Computed values

Calculations on L12 MnNi3 [Pm-3m] (biaxially strained by -1.6% in the (001) plane) with DFT (PBEsol) yield a density of states within about 0.2 eV of the Fermi energy of 1.157 states/eV per atom, a Fermi velocity averaged over the Fermi surface of 2.348 10⁵ m/s, a near-EF spin polarization of 15.40 %, a maximum atom-resolved spin moment of 2.999 μ_B, an energy difference ΔE with respect to the unstrained lattice of 5.251 meV per atom and an average in-plane stress (σxx + σyy)/2 (tensile > 0) of -5.050 GPa. Experimentally, unstrained MnNi3 (Pm-3m) has an ordered moment of 3.18 μB (powder, for Mn, ordered, W = 0.905, neutron diffraction). Calculations on monoclinic CoNiAl2 [Cm] (with the lattice vectors of PtNiAl2) with HSE06 hybrid DFT yield a density of states within about 0.2 eV of the Fermi energy of 0.278 states/eV per atom, a near-EF spin polarization of -32.88 % and a maximum atom-resolved spin moment of 1.767 μ_B. With HSE06 hybrid DFT, we obtain for orthorhombic PtAu2Cu [Cmmm] a density of states within about 0.2 eV of the Fermi energy of 0.258 states/eV per atom, a Fermi velocity averaged over the Fermi surface of 9.140 10⁵ m/s, a Hill-averaged shear modulus GH of 43.96 GPa, a VRH Young's modulus of 121.4 GPa, a ν_VRH of 0.381 and a longitudinal wave velocity of the polycrystalline aggregate of 3.635 km s⁻¹. With DFT (PBEsol), we obtain for monoclinic Al3SeS [P2/m] a density of states within about 0.2 eV of the Fermi energy of 0.179 states/eV per atom, a Hill-averaged shear modulus GH of 30.43 GPa, a VRH Young's modulus of 73.79 GPa, a ν_VRH of 0.213, a longitudinal wave velocity of the polycrystalline aggregate of 5.016 km s⁻¹ and a transverse elastic wave velocity in the polycrystal of 3.031 km s⁻¹. Calculations on trigonal SrPbCu2Sb2 [P-3m1] with WC yield a density of states within about 0.2 eV of the Fermi energy of 0.201 states/eV per atom. With SCAN, we obtain for Ca2BiSb2 [Immm] (+2.4% biaxial strain in the (100) plane, other dimensions held) a density of states within about 0.2 eV of the Fermi energy of 0.428 states/eV per atom. With vdW-DF3-opt1, we obtain for Pd2Cd5Cu [Cmmm] a density of states within about 0.2 eV of the Fermi energy of 0.314 states/eV per atom. Calculations on Ti4C2SnP [P-6m2] with HISS yield a density of states within about 0.2 eV of the Fermi energy of 0.238 states/eV per atom.